Calculated properties

Calculations on BaCuOsO5 (C2/c) with r2SCAN+U yield an E_f of -1.7 eV atom⁻¹.
Calculations on SrScGa2 (P4/mmm, tetragonal) with DFT (r2SCAN) yield an Im ε_inter at ħω = 0.5 eV of 31, an Im ε_inter at ħω = 0.75 eV of 15, an Im ε_inter at ħω = 1 eV of 14, an Im ε_inter at ħω = 1.25 eV of 19, an Im ε_inter at ħω = 1.5 eV of 26 and an Im ε_inter at ħω = 2 eV of 21.
Calculations on Rb2MnV2O6Cl2 (Iba2, orthorhombic) with r2SCAN+U yield an average partial charge on rubidium by Bader partitioning of 0.89 e, an average partial charge on manganese by Bader partitioning of 1.53 e, an average partial charge on vanadium by Bader partitioning of 2.26 e, an average partial charge on oxygen by Bader partitioning of -1.04 e and an average partial charge on chlorine by Bader partitioning of -0.80 e.
With DFT (r2SCAN), we obtain for V5Se2S6 (C2/m) an energy above the convex hull of 5 meV/atom, an energy of cohesion of 4.70 eV atom⁻¹ and a calculated density of 4.23 g/cc.
With DFT (r2SCAN), we obtain for ErCoGa (Pnma, orthorhombic) (remark: metallic, and in good metals electrons carry most of the heat) a ratio of bulk modulus to shear modulus of 1.76, a P-wave velocity VP of 4.00 km s⁻¹, a shear wave velocity of 2.27 km s⁻¹, a mean acoustic wave velocity of 2.53 km s⁻¹, a θD of 290 K and a minimum lattice thermal conductivity κ_min of 0.71 W/mK.
With DFT (r2SCAN), we obtain for SrPd4Al8 (I4/mmm, tetragonal) an elastic constant C11 of 245 GPa, an elastic constant C12 of 57.4 GPa, an elastic constant C13 of 57.7 GPa, an elastic constant C33 of 237 GPa, an elastic constant C44 of 61.9 GPa and an elastic constant C66 of 63.2 GPa.
Calculations on Li2Pd (P6/mmm) with DFT (r2SCAN) yield an average partial charge on lithium by Bader partitioning of 0.84 e and an average partial charge on palladium by Bader partitioning of -1.69 e.
Calculations on K2NpGeS4 (P2/m, monoclinic) with r2SCAN+rVV10 yield an average electron effective mass of 8.60 m_e.
Calculations on EuPdCuP2 (I-4m2, tetragonal) with DFT (r2SCAN) yield a CIELAB lightness of 70, a CIELAB a* (+ red, − green) of 2, a CIE 1976 b* coordinate of 2 and a C*ab of 3.
Calculations on BaAg2F8 (I422, tetragonal) with r2SCAN shifted to the HSE06 gap yield a direct-transition absorption onset at α = 1 × 10⁴ cm⁻¹ of 4.02 eV, a calculated absorption threshold measured from the band-gap energy of 0.26 eV, a direct-transition absorption onset at α = 10 × 10⁴ cm⁻¹ of 5.20 eV, a direct contribution to the absorption coefficient at 589 nm of 0.00 per μm and a η_max of an ideal 0.5 μm thick solar cell (direct transitions only) of 0.0 %.
Calculations on YTaO2(TeO3)2 (Cmce, orthorhombic) with r2SCAN with spin–orbit coupling yield a valence-band spin splitting Δv of 0.00 meV, a linear-in-k valence-band spin-splitting parameter of 0.00 eV Å, a magnitude of the conduction-band spin splitting of 0.00 meV and a spin-splitting parameter α of the conduction band of 0.00 eV Å.
Calculations on HfTa8Nb2 (C2/m, monoclinic) with DFT (r2SCAN) yield a volume per atom of 18 Å³ per atom.